DFT results

compound & system & theory & Wiberg bond order of the Cd–Cl bond & Cd–OH₂ bond order (Wiberg) \\
\hline
[CdCl(H$_2$O)$_5$]⁺(aq) & singlet state, octahedral geometry & ωB97M-V/SMD//B3LYP-D4 with no outer waters & 0.27 & 0.09 \\